Calculated properties

Formula  Symmetry  Theory  Electron density of states mass [m_e]  Effective density of conduction states at 300 K [per cm³]  Distance to the next conduction band [eV]  Hole mass [m_e]  Hole density of states mass [m_e]  Effective density of valence states at 300 K [per cm³]
Zn₃SeS₂  Cc, no. 9  r2SCAN  0.17  1.8e+18  1.05  0.76  1.4  4.2e+19
Tl₂PtBr₄Cl₂  C2/m, no. 12  r²SCAN+rVV10  0.84  1.9e+19  1.11  1.7  6.0  3.7e+20